At the r²SCAN+rVV10 level, the band of the antisymmetric N-H stretch of hydrogen-bonded NH2 bonded to Si (one mode per cell) at the reacting site after the step N-H* + Hf(NEtMe)4 → N-Hf(NEtMe)3* + HNEtMe on β-Si3N4(0001) with 6.0 NH2 and 6.0 NH per nm² (1.5 nm² cell) (remark: the product may have lower forms) shows a mean bond distance of the stretching bonds of 1.011 Å, a bond-parallel Cartesian force constant k∥ between the two bonded atoms of 41.6 eV/Å² and a H···N hydrogen-bond length of 2.22 Å. At the rev-vdW-DF2 level, the band of the Si-O stretch of OH bonded to Si (mixed with the motion of the slab's own bonds; the higher in wavenumber of 2 such; one mode per cell) at the reacting site before the step O-Hf(C5H5)(NMe2)2* → O-HfH(C5H5)(NMe2)* + MeN=CH2 (earlier: HfCp(NMe2)3 binds at O-H and loses NMe2 as HNMe2) on α-cristobalite SiO2(101) with 4.9 single silanols per nm² (1.6 nm² cell) shows a mean bond distance of the stretching bonds of 1.623 Å.